Computed values

Q: What does MS0 give for Ba1 O6 Rh1 Sb1 (P-31c, No. 163) (lattice fixed to that of BaRhBiO6)?
A: The largest spin moment on one atom is 1.058 μB.

Q: What does PBEsol+SOC give for Cl4 Mn1 Sr1 (P2/m, No. 10) (uud state)?
A: The largest spin moment on one atom is 4.449 μB, the largest orbital moment on one atom, in size is 0.002 μB and the energy relative to the parallel start is -0.493 meV per Mn atom.

Q: What does PBEsol+U give for Al1 Cr2 O6 Y1 (R3, No. 146) (R3-ordered, unlike-pair fraction 100%)?
A: The largest spin moment on one atom is 2.921 μB.

Q: What does hybrid DFT (HSE06) give for H4Pb2CuO4Cl2 (P4mm)?
A: The largest spin moment on one atom is 0.743 μB and the median energy of the optical transitions is 10.39 eV.